Computed values

compound; symmetry; theory; remark; result
Au₅GaSn intermetallic; P4/mmm; r2SCAN meta-GGA; -; "Im ε_inter at ħω = 3 eV 6.5; Im ε_inter at ħω = 5 eV 5.5"
FrIrCl6; R-3m; r²SCAN+rVV10; -; "product of resistivity and electron mean free path along the least favourable axis 185 ×10⁻¹⁶ Ω m²; transport spin polarization P_t -100 %"
magnesium zirconium nitride (MgZr₃N); Pmmm; r2SCAN meta-GGA; -; "single-crystal elastic constant C44 64.2 GPa; single-crystal elastic constant C55 7.1 GPa; single-crystal elastic constant C66 73.8 GPa"
calcium nickel oxide (CaNi₂O₄); I4₁/amd; r²SCAN+U; -; "Curie temperature (Tc) 29 K; mean-field ordering temperature 43 K; Curie–Weiss temperature 43 K; bandwidth of the spin-wave dispersion 43 meV; spin-wave stiffness 46 meV Å²; exchange stiffness A 0.47 pJ/m"
Pd8As2P; C2/m; r2SCAN meta-GGA; -; "C_abs/V of a small sphere in water (400–700 nm) 17 μm²/μm³; C_abs/V of a small sphere in water (700–1350 nm) 5.2 μm²/μm³"
Ta₂O₉Se₂; P2₁/c; r2SCAN meta-GGA; -; "Bader partial charge averaged over Ta sites 3.09 e; Bader partial charge averaged over Se sites 2.19 e; Bader partial charge averaged over O sites -1.17 e"
barium niobium vanadium oxide (Ba₄Nb₃VO₁₂); Im3̄m; r²SCAN+U; -; "G-modulus 98.0 GPa; E 244 GPa; Poisson's coefficient ν 0.24; theoretical density 6.50 g/cm3; B 159 GPa; elastic anisotropy index Aᵁ 0.02"
potassium magnesium rhenium nitride (KMg₂ReN₄); Pmn2₁; r²SCAN shifted to the HSE06 gap; -; "n(0) 2.21; high-frequency relative permittivity 4.88; refractive index at 589 nm 2.31; birefringence in the long-wavelength limit 0.029; birefringence (λ = 589 nm) 0.034; ν_d 16"
NdNiGe3; Cmmm; r2SCAN meta-GGA; -; "Im ε_inter at ħω = 3 eV 15; Im ε_inter at ħω = 5 eV 11"
Zr₂Cu₂Au intermetallic; P4/mbm; r2SCAN meta-GGA; -; "avg. Bader vol. (Zr) 14.2 Å³; avg. Bader vol. (Cu) 16.2 Å³; avg. Bader vol. (Au) 24.6 Å³"
GdLiOS; P4/nmm; r2SCAN meta-GGA; -; net spin moment 0.0 Bohr magnetons per atom
AcUHfS6; P-31c; r²SCAN+rVV10; -; "number of 6d electrons per actinium atom in filled states 1.5; number of 5f electrons per actinium atom in filled states 0.4; occupied Ac 5f band centre relative to the VBM -2.85 eV; number of 6d electrons per uranium atom in filled states 2.6; number of 5f electrons per uranium atom in filled states 2.8; occupied U 5f band centre relative to the VBM -0.90 eV"
Pd₈Al₂Sn intermetallic; C2/m; r2SCAN meta-GGA; -; bulk modulus 160 GPa
manganese nickel copper nitride (MnNi₂CuN); P4/mmm; r2SCAN meta-GGA; -; "Im ε_inter at ħω = 0.5 eV 57; Im ε_inter at ħω = 0.75 eV 34; Im ε_inter at ħω = 1 eV 22; Im ε_inter at ħω = 1.25 eV 22; Im ε_inter at ħω = 1.5 eV 18; Im ε_inter at ħω = 2 eV 20"
thallium neodymium telluride (TlNdTe₂); R3̄m; HSE06 hybrid DFT; 4f levels left out; "calculated minimum direct band gap 1.80 eV; calculated electronic band gap E_g with SOC included 0.82 eV; calculated min. direct gap (incl. SOC) 1.63 eV"
K5La4Si4O16F; I-4; HSE06 hybrid DFT; -; "calculated minimum direct band gap 6.92 eV; calculated electronic band gap E_g with SOC included 6.88 eV"
barium strontium molybdenum oxide (Ba₂SrMoO₆); Fm3̄m; r2SCAN meta-GGA; -; "m_e* (DOS) 2.1 m₀; effective density of states for electrons at T = 300 K 7.7e+19 cm⁻³; energy offset of the second conduction band from the first 0.83 eV; effective mass of a hole (m*_h) 2.8 m₀; density of states effective mass of holes 8.5 m₀; N_v at 300 K 6.3e+20 cm⁻³"
uranium nickel copper silicide (U₂Ni₃CuSi₄); P4̄m2; r2SCAN meta-GGA; -; "avg. Bader vol. (U) 19.5 Å³; avg. Bader vol. (Ni) 13.8 Å³; avg. Bader vol. (Cu) 13.2 Å³; avg. Bader vol. (Si) 14.2 Å³"
LiK₂AsF₆; Fm3̄m; r2SCAN meta-GGA; -; "first-neighbor distance r(Li–F) 2.04 Å; first-neighbor distance r(As–F) 2.05 Å; first-neighbor distance r(K–F) 2.89 Å"
copper molybdenum oxide (CuMoO₄); P2₁/c; r²SCAN+U; -; "max. atomic-sphere spin moment m_s 0.73 Bohr magnetons; mean spin splitting ⟨ΔE_s⟩ of the filled bands (topmost 1 eV) 0.013 eV; avg. spin splitting (CBM to CBM + 1 eV) 0.002 eV"
In₂PoS₄; I4/m; r²SCAN+rVV10; -; "first-neighbor distance r(In–S) 2.49 Å; first-neighbor distance r(Po–S) 2.77 Å"
LaNiRh₂ intermetallic; R3̄m; r2SCAN meta-GGA; -; "La 5d contribution to N(E_F) in states per eV per La atom 0.24; La 4f contribution to N(E_F) in states per eV per La atom 0.046; Ni 3d contribution to N(E_F) in states per eV per Ni atom 0.70; Rh 4d contribution to N(E_F) in states per eV per Rh atom 0.68"
VK₃Si₂O₇; Cmcm; r²SCAN+U; -; electron effective mass along the a axis 1.2 m₀
AgLa₄Se₂S; P2/m; r²SCAN+rVV10; -; "single-crystal elastic constant C11 105 GPa; single-crystal elastic constant C12 46.0 GPa; single-crystal elastic constant C13 56.8 GPa; single-crystal elastic constant C22 107 GPa; single-crystal elastic constant C23 60.4 GPa; single-crystal elastic constant C33 91.8 GPa"